Y2Cu2GeSn (space group #187)
functional: LDA
density of states N(E) averaged over approximately EF ± 0.2 eV: 0.354 states/eV per atom

BaHfP2O8 (space group P-3m1)
functional: r²SCAN+D3(BJ)
frequency of the lowest Γ-point optical mode (negative values denote imaginary frequencies): -74.37 cm⁻¹
mean clamped-ion dielectric constant: 2.869
mean long-wavelength refractive index: 1.694
Δn (ne − no): 0.003

LaAuZn2Sn (space group #44)
functional: r²SCAN-L
density of states N(E) averaged over approximately EF ± 0.2 eV: 0.362 states/eV per atom

NaPd2 (space group #227)
functional: WC
density of states N(E) averaged over approximately EF ± 0.2 eV: 0.508 states/eV per atom